Computed values

Within PET-OMat-S (machine-learned potential), WVO4 [Cmmm] (remark: doubtful: it relaxed to a cell whose proportions differ from the given one's by over 8%) is found to have a lowest optical phonon at the zone centre (negative if imaginary) of 152.3 cm⁻¹.
Within PBE, Pt4Ni2Si3 [Amm2] is found to have a formation energy of -0.62 eV/atom.